We ran r2SCAN+D3(BJ) on the AlVO3(100) surface in P21/m, No. 11 (slab thickness = 4.9 Å) (remark: not the ground state) and found that its net magnetic moment μ is 0.40 μB/atom.

We ran DFT (r2SCAN) on bromine on the sulfur site (Br_S) in Sc4NS in C2/m, No. 12 (site fraction 1/6) and found that its near-Fermi-level density of states (DOS, window half-width ≈ 0.4 eV) is 0.646 states/eV per atom.

When ordered Zr3Mo0.5W1.5 in Amm2, No. 38 is calculated with DFT (r2SCAN), the near-Fermi-level density of states (DOS, window half-width ≈ 0.4 eV) is 1.320 states/eV per atom and the enthalpy of mixing ΔH_mix from the I4/mmm end members Zr3W2 and Zr3Mo2 is 0.266 meV atom⁻¹.

We ran LAK on a neutral tin-on-zinc antisite (Sn_Zn) in ZnSnSe2 in Pmmn, No. 59 (32-atom simulation cell, with respect to the elemental phases) (remark: doubtful: it includes the strain energy of another functional's geometry) and found that its formation energy E_f is 1.92 eV.